1. reactant complex of the gas-phase reaction Si(CH3)3(N(CH3)2) + cyclo[OSiH2OSiH2OSiH2] → Si(CH3)3(OSiH2OSiH2OSiH2N(CH3)2), singlet; second reactant: a molecular model of a siloxane ring of three Si; surface modeled: silica: ωB97X-D3(BJ) Si-N distance (bond that the reaction forms) 2.41 Å, Si-N Mayer bond order (bond that the reaction forms) 0.26
2. initial intermediate in the scission of the Si-N bond of Si(NHSiH3)2(OH)-NHSiH3, a molecular model of silicon nitride, by H3PO4(aq), 3 further explicit waters, etchant at 1 mol/L, associative path; at this point: adduct: B3LYP-D4/C-PCM Si-N distance (bond to the leaving group) 1.755 Å
3. first transition state in the aqueous cleavage of the Si-N bond of SiH3-NHSiH3 (a cluster model of hydrogen-rich nitride or polysilazane) by F⁻, 3 further explicit waters, etchant at 1 mol/L, associative path; at this point: Si-F forms: B3LYP-D4/C-PCM Si-N distance (bond to the leaving group) 1.737 Å, magnitude of the imaginary frequency 41 cm-1, Si-F distance (forming bond) 2.235 Å, angle between the forming bond and the bond to the leaving group 79 degrees
4. second transition state in the aqueous cleavage of the Si-N bond of Si(NH2)3-NHSiF3 (a cluster model of silicon nitride) by HF with H3O⁺, 3 further explicit waters, etchant at 1 mol/L, its parts already together, associative path; at this point: 2 H transfers: B3LYP-D4/C-PCM Si-N distance (bond to the leaving group) 1.739 Å, magnitude of the imaginary frequency 406 cm-1
5. first transition state in the aqueous cleavage of the Si-N bond of Si(OH)3-NH2 (a cluster model of silicon nitride) by acid hydrolysis with H3O⁺, no further explicit waters, etchant at 1 mol/L, associative path; at this point: Si-O forms: B3LYP-D4/C-PCM Si-N distance (bond to the leaving group) 1.840 Å, magnitude of the imaginary frequency 131 cm-1, Si-O distance (forming bond) 2.631 Å, angle between the forming bond and the bond to the leaving group 174 degrees
6. the third intermediate in the aqueous cleavage of the Si-N bond of Si(NH2)3-NH2 (a cluster model of silicon nitride) by HF with acetic acid, 3 further explicit waters, etchant at 1 mol/L, its parts already together, associative path; at this point: adduct: B3LYP-D4/C-PCM Si-N distance (bond to the leaving group) 1.971 Å
7. aqueous SiF-NH at a corner of the cage Si4(NH)6, whose other corners bear H, before the bond indicated by the dash is attacked: B3LYP-D4/C-PCM Si-N distance (bond to the leaving group) 1.723 Å
8. gaseous Si(NH2)⁺, singlet, cation of: amidosilicon: ωB97X-D3(BJ) Si-N distance 1.647 Å
9. the second intermediate in the aqueous cleavage of the Si-N bond of Si(NH2)F2-NH2 (a cluster model of silicon nitride) by HF2⁻, 3 further explicit waters, etchant at 1 mol/L, associative path; at this point: adduct: B3LYP-D4/C-PCM Si-N distance (bond to the leaving group) 1.940 Å
10. third transition state in the aqueous cleavage of the Si-N bond of Si(NH2)3-NHSi(CH3)3 (a cluster model of SiCN) by HF with H3O⁺, 3 further explicit waters, etchant at 1 mol/L, its parts already together, associative path; at this point: 2 H transfers: B3LYP-D4/C-PCM Si-N distance (bond to the leaving group) 1.793 Å, magnitude of the imaginary frequency 1080 cm-1
11. the fourth transition state in the aqueous cleavage of the Si-N bond of Si(OSiH3)(NH2)2-NHSiH3 (a cluster model of silicon oxynitride) by HF2⁻, 3 further explicit waters, etchant at 1 mol/L, associative path; at this point: Si-N breaks: B3LYP-D4/C-PCM Si-N distance (bond to the leaving group) 2.489 Å, magnitude of the imaginary frequency 148 cm-1
12. the second intermediate in the aqueous cleavage of the Si-N bond of Si(OH)3-NHBH2 (a cluster model of SiBN) by HF with H3O⁺, 3 further explicit waters, etchant at 1 mol/L, its parts already together, associative path; at this point: adduct: B3LYP-D4/C-PCM Si-N distance (bond to the leaving group) 1.895 Å, Si-F distance (new bond) 1.690 Å, angle between the new bond and the bond to the leaving group 88 degrees